DFT results

DFT (r2SCAN) run on amorphous In-Ga-Zn oxide (In:Ga:Zn = 2:1:3), In atom (bonded to 6 O; 3.94 Å from the defect) at interstitial H (charge -1; as a hydroxyl; nearest metals Zn at 2.5 Å, Zn at 2.6 Å, Zn at 2.6 Å, Ga at 2.7 Å and In at 2.7 Å) (remark: such values missed their lab check, which had only other elements; a learned potential made the glass; it may ionize in a larger cell; metals trap two of the electrons, and in HSE06 such forms are almost never as stable as charge +1) finished: ¹¹⁵In quadrupolar coupling constant C_Q = -216 MHz, EFG tensor asymmetry = 0.65
HSE06 on r2SCAN geometries run on amorphous In-Ga oxide (In:Ga = 1:2), In atom (bonded to 6 O at 2.12 to 2.31 Å), defect-free, quenched sample 3 (remark: such values missed their lab check, which had only other elements; a learned potential made the glass) finished: ¹¹⁵In quadrupolar coupling constant C_Q = 248 MHz
HSE06 on r2SCAN geometries run on amorphous oxide with a metal composition of In:Ga:Zn = 3:2:1, In atom (bonded to 5 O at 2.06 to 2.22 Å), sample 8, generated by quenching, no defect introduced (remark: such values missed their lab check, which had only other elements; a learned potential made the glass) finished: ¹¹⁵In quadrupolar coupling constant C_Q = -175 MHz
DFT (r2SCAN) run on amorphous In-Ga-O with In:Ga = 2:1, In atom (bonded to 5 O; 3.55 Å from the defect) at an O vacancy (charge 0; the missing O was bonded to 2 In and 1 Ga; nearest metals In at 1.9 Å, In at 2.1 Å, Ga at 2.2 Å, In at 3.6 Å and In at 3.6 Å) (remark: such values missed their lab check, which had only other elements; a learned potential made the glass; it may ionize in a larger cell) finished: ¹¹⁵In quadrupolar coupling constant C_Q = 228 MHz, EFG tensor asymmetry = 0.50
LAK on r2SCAN geometries run on amorphous In-Zn-O with In:Zn = 2:1, In atom (neighbours O at 2.07, 2.12, 2.15 and 2.18 Å; H at 1.84 Å; nearest metal Zn at 3.23 Å; 1.84 Å from the defect) at an O vacancy holding two H (charge 0; as two H on metals; the missing O was bonded to 3 In and 1 Zn; nearest metals In at 2.0 Å, In at 2.1 Å, In at 2.4 Å, Zn at 2.7 Å and In at 3.3 Å) (remark: such values missed their lab check, which had only other elements; a learned potential made the glass) finished: ¹¹⁵In quadrupolar coupling constant C_Q = -65 MHz, EFG tensor asymmetry = 0.55
HSE06 on r2SCAN geometries run on amorphous In-Zn-O with In:Zn = 1:3, In atom (bonded to 5 O at 2.09 to 2.22 Å), sample 7, generated by quenching, no defect introduced (remark: such values missed their lab check, which had only other elements; a learned potential made the glass) finished: ¹¹⁵In quadrupolar coupling constant C_Q = 156 MHz
DFT (r2SCAN) run on amorphous In-Ga-Zn oxide (In:Ga:Zn = 1:1:4), In atom (bonded to 6 O; 3.84 Å from the defect) at an O vacancy with one H 3.0 Å away (charge -1; as H on metal; the missing O was bonded to 1 In and 2 Zn; the metals nearest to the vacant site are In at 1.5 Å, Zn at 1.7 Å, Zn at 2.6 Å, Ga at 3.1 Å and Zn at 3.1 Å) (remark: such values missed their lab check, which had only other elements; a learned potential made the glass; metals trap two of the electrons, and in HSE06 such forms are almost never as stable as charge +1) finished: ¹¹⁵In quadrupolar coupling constant C_Q = 99 MHz, EFG tensor asymmetry = 0.69
HSE06 on r2SCAN geometries run on amorphous oxide with a metal composition of In:Ga:Zn = 4:1:1, In atom (bonded to 6 O; 3.97 Å from the defect) at an O vacancy holding one H (charge +1; as H on metal; the missing O was bonded to 2 In and 1 Ga; nearest metals Ga at 1.7 Å, In at 2.4 Å, In at 2.6 Å, In at 3.3 Å and In at 3.6 Å) (remark: such values missed their lab check, which had only other elements; a learned potential made the glass) finished: ¹¹⁵In quadrupolar coupling constant C_Q = 295 MHz
DFT (r2SCAN) run on amorphous oxide with a metal composition of In:Ga:Zn = 3:1:1, In atom (bonded to 6 O; 3.74 Å from the defect) at an O vacancy (charge +2; the missing O was bonded to 2 In and 2 Zn; nearest metals Zn at 2.2 Å, In at 2.5 Å, Zn at 2.6 Å, In at 2.7 Å and Zn at 3.6 Å) (remark: such values missed their lab check, which had only other elements; a learned potential made the glass; the sign means little, as η is near 1) finished: ¹¹⁵In quadrupolar coupling constant C_Q = 170 MHz, EFG tensor asymmetry = 0.93
DFT (r2SCAN) run on amorphous In-Zn-O with In:Zn = 1:2, In atom (bonded to 5 O at 2.12 to 2.34 Å), sample 7, generated by quenching, no defect introduced (remark: such values missed their lab check, which had only other elements; a learned potential made the glass) finished: ¹¹⁵In quadrupolar coupling constant C_Q = 239 MHz, EFG tensor asymmetry = 0.49
LAK on r2SCAN geometries run on amorphous oxide with a metal composition of In:Ga:Zn = 2:3:1, In atom (bonded to 5 O and 1 H; to 6 O without the defect; 2.05 Å from the defect) at an O vacancy with one H 2.5 Å away (charge -1; as H on metal; the missing O was bonded to 2 In, 1 Ga and 1 Zn; the metals nearest to the vacant site are In at 1.6 Å, Ga at 1.7 Å, Zn at 2.3 Å, In at 2.6 Å and In at 3.5 Å) (remark: such values missed their lab check, which had only other elements; a learned potential made the glass; metals trap two of the electrons, and in HSE06 such forms are almost never as stable as charge +1) finished: ¹¹⁵In quadrupolar coupling constant C_Q = -243 MHz
HSE06 on r2SCAN geometries run on amorphous oxide with a metal composition of In:Ga:Zn = 1:4:1, In atom (bonded to 5 O; 3.30 Å from the defect) at an O vacancy holding two H (charge 0; as two H on metals; the missing O was bonded to 1 In, 1 Ga and 2 Zn; nearest metals Zn at 1.9 Å, Zn at 2.0 Å, In at 2.2 Å, Ga at 2.3 Å and Ga at 3.6 Å) (remark: such values missed their lab check, which had only other elements; a learned potential made the glass; includes a lasting rearrangement of the glass) finished: ¹¹⁵In quadrupolar coupling constant C_Q = -152 MHz
DFT (r2SCAN) run on amorphous In-Ga oxide (In:Ga = 1:1), In atom (bonded to 4 O; 3.81 Å from the defect) at an O vacancy holding two H (charge 0; as two H on metals; the missing O was bonded to 2 In and 2 Ga; nearest metals Ga at 2.2 Å, Ga at 2.2 Å, In at 2.3 Å, In at 2.8 Å and In at 3.4 Å) (remark: such values missed their lab check, which had only other elements; a learned potential made the glass; the sign means little, as η is near 1) finished: ¹¹⁵In quadrupolar coupling constant C_Q = 231 MHz, EFG tensor asymmetry = 0.91
DFT (r2SCAN) run on amorphous oxide with a metal composition of In:Ga:Zn = 1:2:1, In atom (bonded to 6 O; 3.14 Å from the defect) at interstitial H (charge +1; as a hydroxyl; nearest metals Ga at 2.4 Å, Ga at 2.5 Å, Zn at 2.9 Å, In at 3.1 Å and Ga at 3.2 Å) (remark: such values missed their lab check, which had only other elements; a learned potential made the glass) finished: ¹¹⁵In quadrupolar coupling constant C_Q = 127 MHz, EFG tensor asymmetry = 0.50
LAK on r2SCAN geometries run on amorphous In-Zn-O with In:Zn = 5:1, In atom (bonded to 5 O; 3.69 Å from the defect) at an O vacancy holding one H (charge +1; as H on metal; the missing O was bonded to 3 In; nearest metals In at 1.9 Å, In at 2.0 Å, In at 2.1 Å, In at 3.6 Å and In at 3.7 Å) (remark: such values missed their lab check, which had only other elements; a learned potential made the glass) finished: ¹¹⁵In quadrupolar coupling constant C_Q = 230 MHz
DFT (r2SCAN) run on non-crystalline In₂O₃, In atom (bonded to 5 O; 2.57 Å from the defect) at interstitial H (charge +1; as a hydroxyl; nearest metals In at 2.6 Å, In at 2.6 Å, In at 2.6 Å, In at 2.7 Å and In at 2.8 Å) (remark: such values missed their lab check, which had only other elements; a learned potential made the glass) finished: ¹¹⁵In quadrupolar coupling constant C_Q = -134 MHz, EFG tensor asymmetry = 0.80